Computed values

BeO (P42/mnm), -1.2% biaxial strain in the (100) plane by hybrid DFT (HSE06) → theoretical E$_g$ (direct) 9.244 eV [experimental value: unstrained BeO (P63mc): band gap 10.4 eV]
rhombohedral RhYH$_6$ (#166) by DFT (r2SCAN) → hole effective mass m$_h$* harmonically averaged over directions 0.266 mₑ